Calculated properties

Sr2MgIrGa2 in Ibam was studied in DFT (r2SCAN), where its volume equals 25 Å³ per atom.
Within DFT (r2SCAN), CoAuS₂ in R3̄m, #166 is found to have a shear modulus of 48.6 GPa, a Young's modulus of 128 GPa, a Poisson ratio of 0.32, a density of 7.89 g/cm³, a hydrostatic bulk modulus of 109 GPa and a universal anisotropy index of 2.0.
Within DFT (r2SCAN), Li₃Tb₂YSe₆ in C2/m, #12 is found to have an electrons per atom (filled shells, Tb 5d) of 1.8, an electrons per atom (filled shells, Y 4d) of 1.8, an electrons per atom (filled shells, Se 4p) of 4.9 and a band centre from the valence band top (filled shells, Se 4p) of -1.86 eV.
In₂HfF₆ in P3̄m1, #164 was studied in r2SCAN+rVV10, where its electrons per atom (filled shells, F 2p) equals 5.6 and its band centre from the valence band top (filled shells, F 2p) equals -4.43 eV.
ZrCu₂ in I4/mmm, #139 was studied in DFT (r2SCAN), where its reflectance (450 nm) equals 49 %, its reflectance (550 nm) equals 53 %, its reflectance (633 nm) equals 59 % and its reflectance (650 nm) equals 60 %.
Ba₂GeP₂ in P2₁/c, #14 was studied in r2SCAN+rVV10, where its elastic constant (C44) equals 21.9 GPa, its elastic constant (C55) equals 23.2 GPa, its elastic constant (C66) equals 31.2 GPa, its elastic constant (C15) equals 6.7 GPa, its elastic constant (C25) equals -8.8 GPa and its elastic constant (C35) equals 8.7 GPa.
C₂₄H₃₄N₂O₁₂ in P1̄, #2 was studied in r2SCAN+rVV10 shifted to the HSE06 gap, where its refractive index at 589 nm (at 46° from a) equals 1.59, its refractive index at 589 nm (at 52° from a) equals 1.69 and its refractive index at 589 nm (at 25° from b) equals 1.81.
Within r2SCAN+rVV10, C₁₀H₁₀CuN₄O₆ in P2₁/c, #14 is found to have a mean Bader charge (Cu) of 1.22 e, a mean Bader charge (C) of 0.57 e, a mean Bader charge (O) of -1.24 e, a mean Bader charge (N) of -0.69 e and a mean Bader charge (H) of 0.33 e.
Within r2SCAN+rVV10, Rb₆H₅Cl in C2/m, #12 is found to have a hole mass (at 13° from the normal to the ab plane) of 1.4 m_e, a hole mass (at 13° from a) of 2.3 m_e and a hole mass (along b) of 4.0 m_e.
Within r2SCAN+U, BaNiB₂O₅ in P1, #1 is found to have a net magnetic moment of 0.0 μB per atom.
Within r2SCAN shifted to the HSE06 gap, CaEu₂TeO₆ in R3̄, #148 is found to have a calculated onset above band gap of 0.14 eV, an onset of direct absorption at 10 per μm of 2.25 eV, a direct absorption at 589 nm of 1.8 per μm and an efficiency of an ideal solar cell 0.5 μm thick by direct absorption of 18.7 %.
Within DFT (r2SCAN), tetra-auricupride (CuAu) (remark: metallic, and in good metals electrons carry most of the heat) is found to have a bulk over shear modulus of 5.58, a longitudinal sound speed of 3.63 km/s, a transverse sound speed of 1.38 km/s, a mean sound speed of 1.56 km/s, a Debye temperature of 191 K and a minimum lattice thermal conductivity of 0.60 W/(m K).